At the DFT-r2SCAN level, the (110) facet of NbCo4Al5 (P4/mmm) (8.0 Å thin film) shows a WF of 4.7 eV.
At the DFT-HSE06 level, the (101) facet of Co4Cu (I4/m) (8.9 Å thin film) shows a WF of 3.9 eV.
At the DFT-PBEsol level, the (10-10) facet of ScZrSnC (P63mc) (11.6 Å thin film) shows a WF of 3.3 eV.
According to DFT-r2SCAN, the (110) facet of ordered InP0.5As0.5 (P4/mmm) (5.6 Å thin film) (remark: doubtful) has a WF of 5.1 eV.
According to DFT-HSE06, the (11-20) facet of Co2Ni7 (P-31m) (4.2 Å thin film) (remark: doubtful: the run may have ended in a false, metastable or unconverged electronic or spin state) has a WF of 4.3 eV.
At the DFT-HSE06 level, the (10-10) facet of Ca2Pd3Sb (P63/mmc) (4.8 Å thin film) shows a WF of 2.9 eV.
According to BEEF-vdW, the (110) facet of ScPtSn (F-43m) (9.0 Å thin film) has a WF of 4.1 eV.
According to DFT-PBEsol, the (0001) facet of CaAu3Zn3 (P63/m) (10.5 Å thin film) has a WF of 3.4 eV.
At the r2SCAN+rVV10 level, the (10-10) surface of Sc3CoIn (P63/mmc) (5.9 Å film) shows a WF of 3.7 eV.
At the DFT-PBEsol level, the (010) facet of AuNi3Sn3 (Cm) (10.0 Å thin film) shows a WF of 4.6 eV.
At the HISS level, the (100) facet of BaZnBiSb (I4/mmm) (6.8 Å thin film) shows a WF of 3.8 eV.
At the DFT-HSE06 level, the (101) surface of Rh5Zn (P4/mmm) (7.8 Å film) shows a WF of 4.5 eV.
At the DFT-PBEsol level, the (100) facet of TaNi5 (Cmmm) (5.4 Å thin film) shows a WF of 4.7 eV.
According to DFT-PBEsol, the (11-20) surface of BaLa2Pt (R-3m) (8.4 Å film) has a WF of 2.8 eV.
At the DFT-r2SCAN level, the (110) facet of TaSe4 (P4/mcc) (8.3 Å thin film) shows a WF of 4.1 eV.
At the DFT-PBEsol level, the (11-20) facet of Pt2Sn3 (R-3c) (10.2 Å thin film) shows a WF of 4.2 eV.
According to DFT-r2SCAN, the (100) facet of Au4InSnSb2 (I4/mmm) (11.3 Å thin film) has a WF of 4.5 eV.
At the DFT-PBEsol level, a (100) film of Ti6RuFe (about 11 Å thick ({110} on the underlying tetragonal axes), with Ni for the outermost Fe) shows a WF of 4.2 eV.
According to DFT-PBEsol, the (10-10) surface of Sc2Rh3Ga (P-3m1) (7.6 Å film) has a WF of 3.9 eV.
At the r2SCAN+SOC level, the (100) facet of MgScHf (P4/nmm) (11.1 Å thin film) shows a WF of 3.2 eV.
At the DFT-HSE06 level, a thin film exposing the (11-20) face of ScMoC2 (approximately 8 Å thick, indexed in the ordered unit cell, with Hf on the outermost Sc sites) (remark: doubtful) shows a WF of 3.9 eV.
According to DFT-PBEsol, the (100) facet of Ti4TaN4 (I4/m) (10.0 Å thin film) has a WF of 3.0 eV.
At the DFT-r2SCAN level, the (001) facet of MgY2Se3 (I4/mmm) (8.6 Å thin film) shows a WF of 2.1 eV.
At the DFT-PBEsol level, the (010) facet of Ag2MnCr2S6 (C2/m) (15.4 Å thin film) shows a WF of 5.0 eV.
At the r2SCAN+SOC level, the (110) facet of La4AgAl (P4/mmm) (10.9 Å thin film) shows a WF of 3.1 eV.
According to r2SCAN+SOC, the (001) facet of Ta4SiSe8 (F-43m) (15.5 Å thin film) has a WF of 4.1 eV.
According to DFT (LDA), the (11-20) surface of Ir3Si2 (P-3m1) (4.0 Å film) has a WF of 5.3 eV.
At the r2SCAN+rVV10 level, the (10-10) surface of Y3IrNi2Al3 (P-62m) (6.0 Å film) shows a WF of 2.9 eV.
At the DFT-HSE06 level, the (001) facet of Co2Pt4Ni3 (C2/m) (12.8 Å thin film) shows a WF of 4.5 eV.
According to DFT-r2SCAN, a thin film exposing the (101) face of Hf3Ru2Pd (roughly 12 Å in thickness, corresponding to a {310} face of the cubic parent) has a WF of 3.7 eV.
At the DFT-PBEsol level, the (100) facet of BaSr2Zn4 (Immm) (11.0 Å thin film) shows a WF of 3.0 eV.
At the DFT-PBEsol level, the (010) facet of Ni2AlP (P21/c) (13.6 Å thin film) shows a WF of 4.7 eV.